Calculated properties

With DFT (r2SCAN), we obtain for the CuBiOTe (100) surface in #129 (8.1 Å thick layer) (remark: doubtful: it includes the strain energy of another functional's geometry) a surface formation energy of 0.3 J/m². With PET-OMat-S (machine-learned potential), we obtain for the (11-20) surface of WC-type NbN in P-6m2 (8.9 Å film) a surface formation energy of 2.7 J/m². Calculations on the CaMg2Sb2 (10-11) surface in #164 (14.2 Å thick layer) with DFT (PBE) (remark: doubtful: it includes the strain energy of another functional's geometry) yield a surface formation energy of 0.7 J/m². Calculations on the Li3AgCl3Br (100) surface in #107 (7.8 Å thick layer) with MACE-MPA-0+D3(BJ) (machine-learned potential) yield a surface formation energy of 0.3 J/m². With PET-OMat-S (machine-learned potential), we obtain for the β-NaFeO2-type magnesium silicon nitride (010) surface (13.0 Å thick layer) a surface formation energy of 2.0 J/m². Calculations on the PbSi2 (11-20) surface in #156 (6.3 Å thick layer) with PET-OMat-S (machine-learned potential) yield a surface formation energy of 0.5 J/m². Calculations on the Hf4Al2CN (11-20) surface in #164 (8.0 Å thick layer) with DFT (PBEsol) yield a surface formation energy of 2.4 J/m². Calculations on the (11-20) surface of In5N2As3 in R3m (4.0 Å film) with PET-OMAD-S (machine-learned potential) yield a surface formation energy of 0.3 J/m². Calculations on the (11-20) surface of In5P4As in R3m (4.2 Å film) with AM05 (remark: doubtful: it includes the strain energy of another functional's geometry) yield a surface formation energy of 0.5 J/m². With DFT (PBE), we obtain for the ordered AlSe0.5S0.5 (100) surface in #31 (5.6 Å thick layer) a surface formation energy of 0.6 J/m². Calculations on the α-germanium telluride (11-20) surface in #160 (6.2 Å thick layer) with PET-OMAD-S (machine-learned potential) yield a surface formation energy of 0.5 J/m². With DFT (PBEsol), we obtain for the CaMg2Bi2 (11-20) surface in #164 (9.5 Å thick layer) a surface formation energy of 0.6 J/m². With DFT (PBEsol), we obtain for the alpha-LiSiNO (100) surface (5.2 Å thick layer) (remark: doubtful: it includes the strain energy of another functional's geometry) a surface formation energy of 1.5 J/m². With PET-OMAD-S (machine-learned potential), we obtain for the In3NP2 (11-20) surface in #156 (3.9 Å thick layer) a surface formation energy of 0.5 J/m². With revPBE, we obtain for the Rb4PtPdC4 (11-20) surface in #164 (10.7 Å thick layer) (remark: doubtful: it includes the strain energy of another functional's geometry) a surface formation energy of 0.3 J/m². Calculations on the (010) surface of FeB4 in Pnnm (13.2 Å film) with DFT (PBEsol) yield a surface formation energy of 3.8 J/m². With MACE-MPA-0 (machine-learned potential), we obtain for the TiRuO4 (010) surface in #65 (6.6 Å thick layer) a surface formation energy of 0.3 J/m². With rigid-ion Morse (force field), we obtain for the MgZn2O3 (100) surface in #5 (14.5 Å thick layer) a surface formation energy of 1.3 J/m². With PET-MAD-S 1.6 (machine-learned potential), we obtain for the ordered Sc0.6Al0.4N (100) surface in #12 (13.9 Å thick layer) a surface formation energy of 2.1 J/m². Calculations on the yttrium nickel borocarbide (100) surface in #139 (7.0 Å thick layer) with DFT (PBEsol) yield a surface formation energy of 2.4 J/m². Calculations on the (10-10) surface of C14 TaCo2 in P63/mmc (12.4 Å film) with r2SCAN+rVV10 (remark: doubtful: it includes the strain energy of another functional's geometry) yield a surface formation energy of 3.2 J/m². Calculations on the cadmium (001) surface in #139 (4.3 Å thick layer) with PET-OMAD-S (machine-learned potential) yield a surface formation energy of 0.8 J/m². In experiments on Cd (phase not stated), the mean surface energy is 0.67 J/m² (573 K). Calculations on the (10-10) surface of wurtzite ZnTe in P63mc (7.5 Å film) with RPBE+D3 (remark: doubtful: it includes the strain energy of another functional's geometry) yield a surface formation energy of 0.3 J/m². Experiment gives ZnTe (F-43m) a surface energy of 0.56 J/m² ((110) face, fracture energy, fracture experiments). Calculations on the (100) surface of SnSiO4 in Pmn21 (7.5 Å film) with DFT (PBE) yield a surface formation energy of 1.3 J/m². Calculations on the silicon carbide (11-20) surface in #166 (4.6 Å thick layer) with DFT (PBE) yield a surface formation energy of 2.2 J/m². Experiment gives SiC (hexagonal, P63mc) a mean surface energy of 3 J/m². Calculations on the zirconium disulfide (100) surface in #29 (9.6 Å thick layer) with optB88-vdW (remark: doubtful: it includes the strain energy of another functional's geometry) yield a surface formation energy of 1.2 J/m². With rigid-ion Morse (force field), we obtain for the magnesium orthostannate (010) surface in #55 (9.8 Å thick layer) a surface formation energy of 1.2 J/m². With PET-OMAD-S (machine-learned potential), we obtain for the wurtzite cadmium telluride (11-20) surface (7.0 Å thick layer) a surface formation energy of 0.2 J/m². Calculations on the ordered Ga0.5Al0.5P0.5Sb0.5 (11-20) surface in #156 (8.2 Å thick layer) with DFT (PBEsol) yield a surface formation energy of 0.5 J/m². Calculations on the osmium (10-10) surface in #194 (14.2 Å thick layer) with PET-OMat-S (machine-learned potential) yield a surface formation energy of 3.3 J/m². With revPBE, we obtain for the B2 SiRu (110) surface (10.3 Å thick layer) (remark: doubtful: it includes the strain energy of another functional's geometry) a surface formation energy of 1.4 J/m². Calculations on the rutile germanium dioxide (110) surface in #136 (6.3 Å thick layer) with DFT (LDA) (remark: doubtful: it includes the strain energy of another functional's geometry) yield a surface formation energy of 1.1 J/m².